According to PBEsol, AlPd$_2$SbTi$_2$ in I-42d has a volume of 18.3 Å³/atom.
At the HSE06 level, AsF$_6$In in R-3 shows a volume of 16.9 Å³/atom.
According to PBEsol, ZnCdSn2Sb4 in I-4 has a volume of 32.6 Å³/atom.
According to HSE06, ordered Zr$_{0.5}$Ti$_{0.5}$SiO$_4$ in I-4m2 has a volume of 10.3 Å³/atom.
According to MACE-MPA-0 (machine-learned potential), Au$_4$In$_5$Sn$_3$ in I-42m has a volume of 25.4 Å³/atom.
According to MACE-MPA-0 (machine-learned potential), Co$_2$Ge$_2$Ni$_3$Ru$_3$Si$_6$ in P1 has a volume of 12.3 Å³/atom.
According to r2SCAN, Ge$_2$Nb$_2$Ta in P4/mbm has a volume of 16.6 Å³/atom.
At the SevenNet-0 (machine-learned potential) level, Lu2NiGa in P4/mmm shows a volume of 19.6 Å³/atom.